O vacancy with 2 N in place of 2 O beside it near the interface of monoclinic HfO2(001) on amorphous SiO2, 0.2 Å into the monoclinic HfO2 from interface 1
functional: DFT-HSE06
remark: one site in one model; involves a charge at which two N have bonded as N2 or its anion; the defect moves or rebonds away from this site
total spin moment in charge state +5: 1 Bohr magnetons
largest local magnetic moment by Hirshfeld analysis, on N, charge state +5: 0.42 Bohr magnetons

nitrided SiO2 on the (11-20) face of 4H-SiC, N atom (bonded to 3 Si at 1.75 to 1.77 Å; 5.9 Å from the defect's centre; 0.9 Å into the 4H-SiC from the interface) at interstitial H (charge -1; 3.5 Å into the amorphous SiO2 from the interface) in a stack
functional: PBEsol ΔSCF on HSE06 geometries
remark: atoms' shifts narrowly missed their lab check; one small model of the interface
defect-induced shift in the N 1s binding energy of the same atom: -0.30 eV
N 1s initial-state shift referenced to the same atom without the defect: -0.30 eV
final-state (screening) contribution to the N 1s binding energy shift relative to the same atom in the defect-free structure: 0.00 eV